Computed values

DFT-r2SCAN predicts that tetragonal Zr₂RuZn (space group P4/mmm) has a states at the Fermi level per eV per atom of its element (Zr 4d) of 0.44, a states at the Fermi level per eV per atom of its element (Ru 4d) of 0.19 and a states at the Fermi level per eV per atom of its element (Zn 3d) of 0.007.